Computed values

With r2SCAN, we obtain for Ga27As25N2 (space group P1) an energy relative to competing phases of 54 meV atom⁻¹.
With HSE06, we obtain for Sr<sub>2</sub>PbTeO<sub>6</sub> (space group C2/m) (remark: with spin-orbit coupling) an energy relative to competing phases of 45 meV atom⁻¹.
With r2SCAN, we obtain for Pd<sub>4</sub>Pt<sub>5</sub>Al<sub>4</sub> (space group I4/m) an energy relative to competing phases of 51 meV atom⁻¹, an atomization energy per atom of 5.34 eV atom⁻¹ and a DOS at E<sub>F</sub> of 0.30 per eV per atom.
With r2SCAN, we obtain for ReTeSe (space group P-1) (remark: with spin-orbit coupling) an energy relative to competing phases of 56 meV atom⁻¹.